DFT results

Al on Hf's site next to La on Zr's site in HfZrO4 (space group Pc) (polar orthorhombic phase, Hf and Zr in alternate (001) planes, charge -2, atom: Al with 5 O at 1.82 to 2.01 Å, part of the defect) was studied in r2SCAN meta-GGA, where its net Bader charge on Al in the ground state equals 2.50 e.
A C atom (in a molecule with no bond to the surface; bonded to H, 2 C and Pt; one of 4 alike) of intact adsorbed Pt(MeCp)Me3 on amorphous Al<sub>2</sub>O<sub>3</sub> with 7.2 OH groups/nm² (adsorbate coverage of 0.90 per nm²) was studied in PBEsol ΔSCF on r2SCAN+rVV10 geometries (remark: its lab check passed, but had no case like this; one small patch, and a learned potential made the glass; the surface is metastable, as it has a lower form), where its C 1s core ionization energy (relative to the vacuum level of the surface with no adsorbate, calibrated using one experimental peak) equals 289.39 eV.
An In atom (bonded to 6 O; 2.76 Å from the defect) at an O vacancy holding two H (charge +2; as one H on metal and a hydroxyl; the missing O was bonded to 1 Ga and 2 Zn; nearest metals Ga at 1.9 Å, Zn at 2.0 Å, Zn at 2.5 Å, Ga at 3.3 Å and Zn at 3.4 Å) in a-InGaZnO (In:Ga:Zn = 1:1:2) was studied in r2SCAN meta-GGA (remark: not checked against measurements; a learned potential made the glass; without the cell's charged background, about 0.2 eV higher per unit of positive charge; with the core hole its sign may differ), where its In 1s BE shift (initial state only) vs. mean In BE of the defect-free film equals -0.22 eV and its In 1s BE shift (initial state only, same atom, defective minus pristine) equals -0.02 eV.
Within r2SCAN+rVV10, an Al atom (bonded to 2 C and Cl, and to O of the surface) of intact adsorbed AlMe2Cl on β-Si<sub>3</sub>N<sub>4</sub>(0001) slab terminated by 6.0 OH and 6.0 NH per square nanometer of surface (adsorbate coverage of 0.67 per nm²) (remark: the surface is metastable, as it has a lower form; a bond of the surface opens) is found to have a bond distance R(Al–C) of 1.96 Å, a bond distance R(Al–Cl) of 2.27 Å, a bond length between adsorbate Al and surface O of 1.82 Å and a vertical distance above the highest heavy atom of the adsorbate-free surface of 1.7 Å.
A C atom (in C7H9Mn; bonded to 3 H and C) of the adsorbed product of the step Si-H* + Mn(EtCp)2 → Si-Mn(EtCp)* + EtCpH on 2×1-reconstructed Si(100) slab with both atoms of every dimer singly H-terminated (adsorbate coverage of 0.85 per nm²) was studied in HSE06 ΔSCF on r2SCAN+rVV10 geometries (remark: its lab check passed, but had no case like this; the product may have lower forms), where its C 1s core ionization energy (relative to the vacuum level of the surface with no adsorbate, calibrated using one experimental peak) equals 289.89 eV.
A Zn atom (neighbours O at 1.97, 1.98 and 1.98 Å; H at 1.59 Å; nearest metal Zn at 2.84 Å; 1.59 Å from the defect) at an O vacancy with one H 2.5 Å away (charge -1; as H on metal; the missing O was bonded to 2 In and 2 Zn; the metals nearest to the vacant site are In at 1.6 Å, In at 1.9 Å, In at 2.5 Å, Zn at 2.5 Å and Zn at 2.8 Å) in a-InGaZnO (In:Ga:Zn = 5:1:6) was studied in r2SCAN meta-GGA (remark: such values missed their lab check; a learned potential made the glass; it may ionize in a larger cell; metals trap two of the electrons, and in HSE06 such forms are almost never as stable as charge +1; includes a lasting rearrangement of the glass), where its ⁶⁷Zn NMR quadrupolar coupling parameter C_Q equals 12.0 MHz and its EFG asymmetry parameter η equals 0.09.
Within PBEsol on HSE06 geometries, Sn on Hf's site next to interstitial N in monoclinic HfO2 (space group P21/c) (charge 0, spin 1/2, about C1 symmetry, nucleus: N with 1 O at 1.32 Å, 1 Sn at 2.09 Å and 2 Hf at 2.25 to 2.41 Å, part of the defect and with the most spin) is found to have a ¹⁴N isotropic hyperfine coupling constant of 10.8 MHz, a ¹⁴N anisotropic hyperfine constant b (A∥ = a + 2b) of 25.4 MHz and a net spin within the atom's Voronoi cell of 0.488 electrons.
the first intermediate in the aqueous cleavage of the Si-H bond of SiF3-H by water (helped by NH3) (3 further explicit waters, etchant at 1 mol/L, associative path; at this point: adduct) was studied in ωB97M-V/SMD//B3LYP-D4, where its Wiberg index of the scissile Si–H bond to the leaving group equals 0.83, its IAO atomic charge at the Si centre equals 1.75 e, its leaving H atom charge (IAO) equals -0.24 e and its Si-O WBO (newly formed bond) equals 0.70.
The removal of one surface atom as CCl4(g) on initially bare diamond(100), with symmetric dimers (2×1), after adsorbing 7.9 HCl per nm² (surface area of 1.01 nm² per cell) was studied in HSE06//r2SCAN+rVV10 (remark: not checked against measurements; an upper bound; r2SCAN+rVV10's magnetism here may be an artefact), where its lowest-energy removal cost among the sites examined, any ligands taken off the surface equals 9.02 eV.
the pre-reaction complex of the gas-phase ligand exchange AlH<sub>2</sub>(CH<sub>3</sub>) + BH<sub>3</sub> → AlH<sub>3</sub> + BH<sub>2</sub>CH<sub>3</sub> (S = 0) was studied in PBE0-D3(BJ)//ωB97X-D3(BJ) (remark: not checked against measurements), where its enthalpy change from the free reactants at 298 K equals -187.5 kJ/mol.
Within PBEsol ΔSCF on r2SCAN+rVV10 geometries, a C atom (in CO; bonded to O, and to Si and Ge of the surface) of reacted CO (inserted into a surface Ge-Si bond) on Si0.5Ge0.5(100), with OH on each dimer's Si and H on its Ge, on alternate sides of the row (coverage 0.82 per nm²) (remark: one random arrangement of the alloy; other products may be lower; less sure, as electrons probably drifted into a level that the hole pulls down) is found to have a C 1s core ionization energy (relative to the vacuum level of the surface with no adsorbate, calibrated using one experimental peak) of 289.86 eV.
Ir(hfac) adsorbed on Ir(100) (hfac: hexafluoroacetylacetonate) was studied in rev-vdW-DF2, where its total net Bader charge summed over the adsorbate atoms equals -0.79 e, its adsorption-induced work function change at a coverage of one adsorbate per 1.86 nm² equals 0.06 eV and its upper end of the adsorbate's harmonic vibrational spectrum equals 2991 cm^-1.
Within r2SCAN meta-GGA, a Ge vacancy near the interface of pseudomorphic Si on Si0.75Ge0.25(001) (distance from interface 1 into Si<sub>0.75</sub>Ge<sub>0.25</sub> = 2.1 Å, 4 bonds to Si) (remark: one site in one model; a nearby site is lower; a lower state of another sort isn't counted; the same calculation in HSE06 missed its lab check) is found to have an effective correlation energy U (negative for negative-U behavior), charge state +1 of 0.15 eV, an effective correlation energy U (negative for negative-U behavior), charge state 0 of 0.38 eV and an effective correlation energy U (negative for negative-U behavior), charge state -1 of 0.13 eV.
An N atom (bonded to O and Si of the surface) of adsorbed atomic N on amorphous SiO<sub>2</sub> bearing 4.1 silicon-bound CH<sub>3</sub> groups per square nanometer (adsorbate coverage of 0.69 per nm²) was studied in r2SCAN on r2SCAN+rVV10 geometries (remark: one small patch, and a learned potential made the glass; at best metastable, as a reacted form is lower; a bond of the surface opens), where its net Bader charge of the nitrogen atom in the ground state equals -0.64 e and its N atomic spin moment (ground state) equals 0.53 Bohr magnetons.
Within ωB97M-V//ωB97X-D3(BJ), the gas-phase ion-pair formation e⁻ + GaCl(NMe2) → GaCl⁻ + NMe2⁺ (rearranged) + e⁻ (remark: not checked against measurements) is found to have a thermodynamic threshold (T = 0 K) of 6.33 eV.
The aluminum-bismuth pair (Al<sub>Ge</sub>–Bi<sub>Ge</sub>) in germanium (at the measured lattice, charge 0, C3v symmetry, atom: the defect's Al, with 3 Ge and 1 Bi as neighbours) was studied in r2SCAN meta-GGA, where its highest local vibrational mode (LVM) frequency with only this atom allowed to move equals 356 cm^-1, its second-highest vibrational wavenumber from the single-atom partial Hessian (all other atoms frozen) equals 355 cm^-1 and its single-atom vibrational frequency in the softest direction with all other atoms frozen equals 294 cm^-1.
interstitial C near the interface of SiO2 on 4H-SiC(1-100) (1.0 Å into the amorphous SiO2 from interface 2, bonded to 1 C + 3 Si at charge +2, bonded to 1 C + 2 Si at charge -2) was studied in HISS (remark: one site in one model; one charge is only metastable; not converged with the cell's size; its depth differs with its charge; the same calculation in HSE06 missed its lab check), where its E(-1/-2) − E<sub>V</sub> in terms of the 4H-SiC valence band edge equals 4.23 eV.
Within r2SCAN meta-GGA, an O atom (bonded to 2 Ga and 1 Zn; 3.34 Å from the defect) at an O vacancy holding one H (charge -1; as H on metal; the missing O was bonded to 2 In and 1 Zn; nearest metals In at 1.5 Å, In at 1.8 Å, Zn at 2.1 Å, Ga at 3.3 Å and Zn at 3.5 Å) in low-density a-InGaZnO<sub>4</sub> model with ρ = 5.24 g·cm⁻³ (remark: not checked against measurements; a learned potential made the glass; it may ionize in a larger cell; metals trap two of the electrons, and in HSE06 such forms are almost never as stable as charge +1; without the cell's charged background, about 0.2 eV higher per unit of positive charge; with the core hole its sign may differ) is found to have an O 1s BE shift (initial state only) vs. mean O BE of the defect-free film of 0.05 eV and an O 1s BE shift (initial state only, same atom, defective minus pristine) of 0.03 eV.
the splitting of surface-bound SiHCl<sub>3</sub> into adsorbed SiHCl<sub>2</sub> and one chlorine adatom on the silicon-terminated (112) face of tetragonal MoSi<sub>2</sub> precovered with 12.1 oxygen atoms per square nanometer (in-plane cell area 1.24 nm²) was studied in harmonic transition-state theory on rev-vdW-DF2 (remark: this method missed its lab check on clean surfaces' barriers; the surface itself rearranges; the layer has a lower arrangement that the search missed; may include a further rebuilding of the surface; the barrier may be too low, as DFT didn't follow the whole path), where its log₁₀ of the forward rate constant k<sub>f</sub> (s⁻¹) at 200 °C equals -0.7, its log₁₀ of the forward rate constant k<sub>f</sub> (s⁻¹) at 300 °C equals 1.6, its log₁₀ of the forward rate constant k<sub>f</sub> (s⁻¹) at 400 °C equals 3.2 and its log10 of the reverse reaction rate per site in s⁻¹ at unit coverages and 300 °C equals 1.2.
Interstitial H (charge 0; spin moment 1 μB; 1.8 Å into the amorphous SiO2 from the interface; nearest its centre are H at 0.0 Å, Si at 1.5 Å and O at 2.5 Å) in a stack of SiO2 on Si0.5Ge0.5(001) strained to Si was studied in PBEsol on HSE06 geometries (remark: atoms' shifts narrowly missed their lab check; one small model of the interface; the alloy is an ordered stand-in), where its defect-induced initial-state Si 2p core-level shift for one atom 3.8 Å from the defect center equals 0.14 eV.
One Kr atom in vitreous Ta<sub>2</sub>O<sub>5</sub> (lowest-energy interstitial site of one cell, centre 3.22 Å from the nearest pristine host atom, shortest contact with the host Kr···O 3.25 Å, static configuration) was studied in r2SCAN+rVV10 (remark: a learned potential made the glass), where its atoms-in-molecules (AIM) charge on krypton equals 0.02 e, its largest single-atom displacement of the glass network equals 0.04 Å and its deformation energy of the glass equals 0.01 eV.
Within DFT-LDA, an anatase TiO<sub>2</sub> supercell of 16 formula units with 2 Al and 1 Mo substituting for Ti (stress-free, lowest-energy arrangement identified) (remark: the same calculation in r2SCAN+rVV10 missed its lab check; these methods wrongly put other TiO2 phases below rutile) is found to have a total energy referenced to the rutile polymorph of 2.7 meV per formula unit.
Within ωB97M-V//r2SCAN+rVV10, the etch step CHF3(g) → CF2 (near the surface, with no covalent bond to it) + F (on 2 Zr) + H (on 1 O) (CHF3 breaking its C-F bond) on uncovered monoclinic ZrO<sub>2</sub> (001) (surface area of 1.07 nm² per cell) (remark: not checked against measurements; other bonds change too; the surface is metastable, as it has a lower form) is found to have an activation energy from the adsorbed state of 0.82 eV, a relative energy of the transition state, with the separated reactants as zero of 0.17 eV, a reverse activation energy of 0.78 eV and an overall activation barrier (maximum energy increase from any state to a subsequent one) of 0.82 eV.
Within LAK ΔSCF on r2SCAN geometries, an O atom (of a hydroxyl; neighbours Ga at 1.85 Å (which has 4 O), In at 2.35 Å (6 O), In at 2.49 Å (6 O); H at 1.013 Å; 1.01 Å from the defect) at interstitial H (charge +1; as a hydroxyl; nearest metals Ga at 2.4 Å, In at 2.8 Å, Ga at 2.8 Å, In at 3.0 Å and Ga at 3.1 Å) in a-InGaO (In:Ga = 1:2) (remark: a learned potential made the glass; without the cell's charged background, about 0.2 eV higher per unit of positive charge) is found to have an O 1s XPS binding energy shift vs. the mean over O atoms in the defect-free film of 1.32 eV.